When TiNiPd2 in P4/mmm is calculated with DFT-HSE06, the calculated Eg is 0.00 eV.
When ScIn3AlN5 in R3m is calculated with r²SCAN+D3(BJ), the hole effective mass (harmonic mean over directions) is 0.535 m_0.
When CsBa2TaO5 in Immm is calculated with DFT-r2SCAN, the mass density is 6.776 g cm⁻³, the mean nearest-neighbor separation is 2.291 Å, the cell parameter a is 4.093 Å, the b is 6.687 Å, the lattice parameter c is 11.97 Å and the Cs-site bond length averaged over the 10 nearest neighbours is 3.237 Å.
When ZnGaSn in Fmmm is calculated with DFT-HSE06 (remark: doubtful: it relaxed to a cell whose proportions differ from the given one's by over 8%), the calculated Eg is 0.00 eV.
When Ag2AlGaSe2Te2 in C2 is calculated with DFT-HSE06, the calculated Eg^dir is 1.682 eV.
We ran optB88-vdW on half-Heusler LiInGe and found that its cell volume per atom is 22.5 A^3/atom.
We ran r²SCAN+rVV10 on TlPbBr3 in R3c and found that its hole effective mass (harmonic mean over directions) is 0.485 m_0.
We ran DFT-r2SCAN on ordered PbSe0.5Te0.5 in Pmm2 and found that its cell volume per atom is 32.8 A^3/atom.